Task: estimate the r2SCAN+SOC result for ordered Ta$_{0.5}$Nb$_{0.5}$N (space group Fmmm) (remark: doubtful: the cell and its end members may not have kept one structure).
Answer: mixing enthalpy with respect to Pm-3m NbN and Pm-3m TaN -4.196 meV atom⁻¹